First-principles data

At the ωB97M-V//ωB97X-D3(BJ) level, the reactant complex of the gas-phase reaction MoCp2 + Si(NH2)(OSiH3)3 → MoH(NHSi(OSiH3)3)Cp2 (triplet; second reactant: a molecular model of an amino group on oxide; surface modeled: silicon oxynitride) (remark: not checked against measurements) shows a relative enthalpy at 298 K (vs. separated reactants) of -31.2 kJ/mol.